DFT results

Formula, Space group, Case, Functional, Result
cubic BaTiO3, Pm-3m, +2.25% shear strain between [001] and [110], rigid-ion Morse (force field), energy relative to the unstrained cell 2.644 meV/atom; shear stress 2.937 GPa
GeSn2N4, P21/m, "+2% uniaxial strain along [001], other dimensions held", GGA-PBEsol, "energy relative to the unstrained cell 3.454 meV/atom; uniaxial stress, positive in tension 3.843 GPa"